rhombohedral LaAlO3, complex of strontium substituting for lanthanum and strontium substituting for lanthanum (Sr(La)–Sr(La)), charge 0 by DFT-r2SCAN (remark: such values missed their lab check, which had only other elements) -> initial-state Al 2p BE shift vs. pristine bulk (one atom, 2.8 Å from defect center) 0.21 eV
unmodified rhodium (111), ordered monolayer of the alkyne C14H26 (R-C≡CH → RCC* + ½ H2, R = dodecyl), 5.36 molecules per nm², 1 per cell by BEEF-vdW on rev-vdW-DF2 geometries (remark: not checked against measurements) -> energy change per molecule on reaction of the gas with the uncoated surface (negative if energy is released) -2.25 eV, bare-surface work function Φ0 5.36 eV
RuCl adsorbate on RuSi(110) in the CsCl structure, terminated by both Ru and Si, carrying 14.4 preadsorbed Si per nm², 0.97 nm² cell by optB88-vdW//rev-vdW-DF2 (remark: the same calculation in rev-vdW-DF2 missed its lab check on clean surfaces; an adsorbed state may be short-lived) -> formation energy with Ru(s), HCl(g) and H2(g) as reference states -1.37 eV, change in E_ads with respect to the pristine surface (positive = less strongly bound) -1.52 eV
reaction Zr(CH3O)(MeCp)(CH3)* → Zr(CH3O)(MeCp)* + CH3* on Si-terminated ZrSi2(021) (axes c < a < b) by rev-vdW-DF2 (remark: this method missed its lab check; DFT didn't follow the whole path) -> ETS − EIS, with the adsorbed reactant as initial state 0.30 eV
monoclinic HfO2(001) fluorinated with 7.6 bridging F/nm², recoil ejection of O from the surface, kick 25° from the outward normal at a random open azimuth to the O atom, which has 2 O-Hf bonds to the surface and lies 0.21 Å below the highest atom, 1.06 nm² cell at 0 K by DFT-r2SCAN -> pre-kick mean O-Hf bond length to the surface 1.94 Å, Bader partial charge on the recoil oxygen atom before it is kicked -1.17 e, mean Bader charge ⟨q_Hf⟩ of its bonding partners before the recoil 2.65 e
diamond cubic Si (Fd-3m), Au on Si's site next to S on Si's site, charge 0, spin 1/2, about Cs symmetry, nucleus: Au with 3 Si at 2.35 to 2.38 Å and 1 S at 2.77 Å, part of the defect and with the most spin by DFT-HSE06 (remark: transition-metal guests' couplings missed their lab check; the orbital term is left out, and may be large) -> ¹⁹⁷Au hyperfine A-tensor eigenvalue closest to zero -3.65 MHz, intermediate-magnitude principal value of the ¹⁹⁷Au hyperfine tensor -60.5 MHz, A(¹⁹⁷Au) principal value (largest in magnitude) -70.9 MHz, ¹⁹⁷Au isotropic hyperfine coupling from core spin polarization -6.42 MHz
tetragonal As1 Nb1 (#109), self-supporting film (orientation (001), thickness 2.95 nm), 20 atomic layers, unlike faces with the top one Nb-terminated, with 8.3 N atoms/nm² adsorbed in an ordered layer on the top face, 300 K, current along the less conductive in-plane <100> axis, by projection on atomic spheres by DFT-r2SCAN -> relative contribution of adsorbed nitrogen to the ballistic conductance 5.4 %, fraction of the ballistic conductance carried by layer 1 from the top (Nb) 9.5 %, fraction of the ballistic conductance carried by layer 2 from the top (As) 4.1 %, fraction of the ballistic conductance carried by layer 3 from the top (Nb) 12.8 %, fraction of the ballistic conductance carried by layer 4 from the top (As) 1.4 %, fraction of the ballistic conductance carried by layer 5 from the top (Nb) 6.6 %
clean GaAs(110) slab, Si atom (in H2ISi; bonded to 2 H and I, and to As of the surface) of reacted SiH2I2 (split into H2ISi (on As) and I (on Ga)), coverage 0.74 per nm² by r²SCAN+rVV10 (remark: other products may be lower) -> d_min(Si–H) 1.48 Å, longest Si–H bond length 1.49 Å, length of the Si–I bond 2.49 Å, bond length between adsorbate Si and surface As 2.33 Å, height relative to the topmost heavy atom of the surface before adsorption 1.4 Å